Simulation summary

TiMoNiSi3 (Amm2) by OFR2 (remark: doubtful: it includes the strain energy of another functional's geometry) → formation energy -0.35 eV per atom
hexagonal RbBeSb (P6_3/mmc) by r2SCAN+D4 → hole mass (harmonic mean over directions) 0.280 m_e
rhombohedral BeZn5S4Te2 (R3) by TASK → median energy of the optical transitions 7.003 eV
orthorhombic FeCoPtNi (Pmmm), +1.5% strain along [010], no Poisson relaxation by DFT (PBEsol) → mean distance to the nearest neighbour 2.562 Å, shortest distance from Fe to its first shell of neighbours 2.562 Å, longest distance from Fe to its first shell of neighbours 2.597 Å